{"compound": "GaBa2Se", "space_group": "Cmcm", "method": "PET-OMAD-S (machine-learned potential)", "volume [A^3/atom]": 35.6}
{"compound": "AlIn2Zr3", "space_group": "P4/mmm", "system": "Tl dopant on an Al site (Tl_Al), 1-in-4 replacement", "method": "N12", "remark": "doubtful: it includes the strain energy of another functional's geometry", "ΔE_sub [eV]": 0.90}
{"compound": "MoTa5", "space_group": "Cmmm", "method": "PET-OMAD-S (machine-learned potential)", "G_Hill [GPa]": 31.70, "modulus of elasticity (Hill average) [GPa]": 89.97, "frequency of the highest optical mode at Γ in the computed cell [cm-1]": 198.9, "Voigt-Reuss-Hill Poisson ratio ν_VRH": 0.419, "isotropic aggregate VP [km/s]": 3.762, "polycrystalline transverse sound velocity [km/s]": 1.404}
{"compound": "Sc3NO3", "space_group": "P21/m", "method": "PBEsol", "volume [A^3/atom]": 11.3}
{"compound": "SrCaHgP2", "space_group": "Cmc21", "system": "(110) surface, 12.3 Å film", "method": "r²SCAN+D4", "E_vac − E_CBM [eV]": 2.13}
{"compound": "scandium monoselenide", "space_group": "P6_3/mmc", "system": "neutral vacancy on the Se sublattice (V_Se) (site 2 of 2), calculated in a cell of 32 atoms", "method": "r2SCAN", "density of states within about 0.4 eV of the Fermi energy [states/eV per atom]": 0.516}
{"compound": "PdSrF6 (11-20) surface", "space_group": "R-3m", "system": "14.5 Å thick layer", "method": "optB88-vdW", "remark": "doubtful: it includes the strain energy of another functional's geometry", "surface energy γ [J m-2]": 0.39}
{"compound": "Ni3Co (110) surface", "space_group": "P4/mmm", "system": "6.9 Å thick layer", "method": "r2SCAN", "calculated Eg [eV]": 0.00}
{"compound": "Ba4Ca5", "space_group": "I4/mmm", "system": "neutral Ca interstitial, 27-atom cell", "method": "HSE06", "density of states within about 0.4 eV of the Fermi energy [states/eV per atom]": 1.215}
{"compound": "Zn6Pd3La2", "space_group": "P31m", "system": "neutral Zn self-interstitial (Zn_i), calculated in a cell of 33 atoms", "method": "HSE06", "density of states within about 0.4 eV of the Fermi energy [states/eV per atom]": 0.392}
{"compound": "In2CuSe3Cl", "space_group": "Cm", "method": "HSE06", "calculated minimum direct band gap [eV]": 1.323}
{"compound": "NiCo3Ti2", "space_group": "R-3m", "system": "Hf dopant on a Ti site (Hf_Ti), 1-in-8 replacement", "method": "rev-vdW-DF2", "spin polarization near the Fermi level [%]": -21.34, "total magnetic moment per cell [Bohr magnetons]": 7.244, "largest single-site spin moment (m_max) [Bohr magnetons]": 0.794}
{"compound": "VNb2Hf2C5", "space_group": "R-3m", "system": "neutral vacancy on the C sublattice (v_C) (next to 6 Hf), 40-atom supercell, referenced to the pure elements", "method": "HSE06", "remark": "doubtful: it includes the strain energy of another functional's geometry", "energy of formation [eV]": 1.90}
{"compound": "AlIrNbLi (110) surface", "space_group": "F-43m", "system": "10.8 Å thick layer", "method": "rev-vdW-DF2", "WF [eV]": 3.85}
{"compound": "HgSn3SbAs", "space_group": "P21/m", "system": "(001) surface, 8.9 Å film", "method": "r2SCAN", "density of states within about 0.2 eV of the Fermi energy [states/eV per atom]": 0.481}
{"compound": "copper germanium telluride", "system": "(010) surface slab, thickness ≈ 13 Å", "method": "HSE06", "remark": "doubtful: this k-mesh is coarse for a metal", "WF [eV]": 4.75}
{"compound": "Ir5Ru9", "space_group": "P3m1", "system": "Co dopant on a Ru site (Co_Ru) (site 4 of 9), x_Co = 3.7%", "method": "r2SCAN", "a [Å]": 2.711, "length of lattice vector c [Å]": 30.16, "mean dopant–neighbour distance over the 12 closest atoms [Å]": 2.665, "relative change in volume per atom [%]": -0.366}
{"compound": "AuIrSr4", "space_group": "P4/mmm", "method": "r²SCAN+SOC", "remark": "doubtful: it includes the strain energy of another functional's geometry", "formation energy [eV/atom]": -0.38}
{"compound": "LaRhNiGa2", "space_group": "P4/nmm", "system": "(100) surface, 4.3 Å film", "method": "r2SCAN", "WF [eV]": 2.63}
{"compound": "Hg3Cd3S4Te2", "space_group": "P3m1", "system": "Bi dopant on a Te site (Bi_Te) (site 1 of 2), 1-in-6 replacement", "method": "r2SCAN", "a [Å]": 4.306, "length of lattice vector c [Å]": 21.48, "mean dopant–neighbour distance over the 4 closest atoms [Å]": 2.809, "relative change in volume per atom [%]": 0.104}
{"compound": "AlPt2Mn (110) surface", "space_group": "P4/mmm", "system": "12.1 Å thick layer", "method": "PBEsol", "remark": "not the ground state", "⟨dNN⟩ [Å]": 2.599, "vertical distance between the film's topmost and bottommost nuclei [Å]": 10.58, "minimum nearest-neighbour distance [Å]": 2.468}
{"compound": "VN", "space_group": "I41md", "system": "Ni substituting for V, 1 in 18", "method": "r²SCAN-L", "remark": "doubtful: it includes the strain energy of another functional's geometry", "ΔE_sub [eV]": 4.11}
{"compound": "ordered Cd0.5Hg0.5S0.5Se0.5 (11-20) surface", "space_group": "P3m1", "system": "6.4 Å thick layer", "method": "LDA", "calculated Eg [eV]": 1.68}
{"compound": "PdRb2SSe (100) surface", "space_group": "Cmc2_1", "system": "3.7 Å thick layer", "method": "HSE06", "⟨dNN⟩ [Å]": 2.732, "vertical distance between the film's topmost and bottommost nuclei [Å]": 2.607, "minimum nearest-neighbour distance [Å]": 2.339}